{"formula": "Ba4PdSI2", "sg": "P2/m", "xc": "r2SCAN+rVV10", "Vzz at the S nucleus [×10²¹ V/m²]": 1.01, "asymmetry parameter η of the S EFG tensor": 0.45, "magnitude of CQ(S) [MHz]": 1.69, "frequency of the uppermost S NQR line [MHz]": 0.874}
{"formula": "strontium gallate (SrGa2O4)", "sg": "I-42d", "xc": "r²SCAN", "Vzz at the Sr nucleus [×10²¹ V/m²]": 11.1, "asymmetry parameter η of the Sr EFG tensor": 0.00, "magnitude of CQ(Sr) [MHz]": 82.2, "frequency of the uppermost Sr NQR line [MHz]": 13.7, "Vzz at the Ga nucleus [×10²¹ V/m²]": -5.54, "asymmetry parameter η of the Ga EFG tensor": 0.69}
{"formula": "Ti4InC2S", "sg": "P-6m2", "xc": "r²SCAN", "Vzz at the In nucleus [×10²¹ V/m²]": -23.9, "asymmetry parameter η of the In EFG tensor": 0.00, "magnitude of CQ(In) [MHz]": 445, "frequency of the uppermost In NQR line [MHz]": 74.2, "Vzz at the C nucleus [×10²¹ V/m²]": 0.28, "asymmetry parameter η of the C EFG tensor": 0.00}
{"formula": "FeTi5(PO4)6", "sg": "P1", "xc": "r2SCAN+U", "Vzz at the Fe nucleus [×10²¹ V/m²]": -17.1, "asymmetry parameter η of the Fe EFG tensor": 0.44}